Simulation summary

* MnPt3O6 (Cmmm): r2SCAN+U shifted to the HSE06 gap refractive index at long wavelengths 3.06, electronic permittivity 9.39, refractive index at 589 nm 3.06, birefringence at long wavelengths 0.439, birefringence at 589 nm 0.688, onset of direct absorption at 1 per μm 1.46 eV
* Tl2MnZr2S6 (C2/m, No. 12): r2SCAN+rVV10 shifted to the HSE06 gap refractive index at long wavelengths 2.82, electronic permittivity 7.95, refractive index at 589 nm 3.44, birefringence at long wavelengths 0.046, birefringence at 589 nm 0.240, onset of direct absorption at 1 per μm 1.98 eV
* KNaNdTaO5 (P4/nmm, No. 129): r2SCAN shifted to the HSE06 gap refractive index at long wavelengths 1.83, electronic permittivity 3.34, refractive index at 589 nm 1.86, birefringence at long wavelengths 0.006, birefringence at 589 nm 0.008, Abbe number 43
* stannite Cu2HgSiTe4 (I-42m): r2SCAN+rVV10 shifted to the HSE06 gap refractive index at long wavelengths 3.42, electronic permittivity 11.7, refractive index at 589 nm 4.17, birefringence at long wavelengths 0.011, birefringence at 589 nm 0.130, onset of direct absorption at 1 per μm 0.93 eV
* C2H4BrN3 (P21/c, No. 14): r2SCAN+rVV10 shifted to the HSE06 gap refractive index at long wavelengths 1.71, electronic permittivity 2.92, refractive index at 589 nm 1.74, birefringence at long wavelengths 0.206, birefringence at 589 nm 0.220, Abbe number 39
* CrPaTaO6 (C2/c, No. 15): r2SCAN+U shifted to the HSE06 gap refractive index at long wavelengths 2.10, electronic permittivity 4.41, refractive index at 589 nm 2.16, birefringence at long wavelengths 0.214, birefringence at 589 nm 0.229, Abbe number 23
* MnSn(BO3)2 (R-3, No. 148): r2SCAN+U shifted to the HSE06 gap refractive index at long wavelengths 1.80, electronic permittivity 3.22, refractive index at 589 nm 1.82, birefringence at long wavelengths 0.079, birefringence at 589 nm 0.084, Abbe number 50; vs measured: refractive index = 1.854 (tusionite, at 589 nm)
* Na2LaBiO4 (P2/m, No. 10): r2SCAN shifted to the HSE06 gap refractive index at long wavelengths 2.11, electronic permittivity 4.45, refractive index at 589 nm 2.19, birefringence at long wavelengths 0.156, birefringence at 589 nm 0.174, Abbe number 18